Computed values

## zircon-type ZrSiO<sub>4</sub>, temperature: 300
HSE06 results
BTE-predicted c-direction phonon thermal conductivity κ<sub>ph</sub> at 300 K in HSE06: 23.69 W/m-K
observed: thermal conductivity 4.05 W/(m K) (zircon, single crystal, along c, 311 K, natural mineral, high vacuum apparatus)